Simulation summary

## Ga$_2$O$_3$ with an amorphous structure, Ga atom (bonded to 4 O; 3.26 Å from the defect) at an O vacancy holding two H (charge +2; as one H on metal and a hydroxyl; the missing O was bonded to 3 Ga; nearest metals Ga at 1.7 Å, Ga at 2.1 Å, Ga at 2.9 Å, Ga at 3.3 Å and Ga at 3.4 Å)
DFT (r2SCAN) results
remark: such values missed their lab check; a learned potential made the glass
⁷¹Ga C_Q: -21.2 MHz
EFG tensor asymmetry: 0.08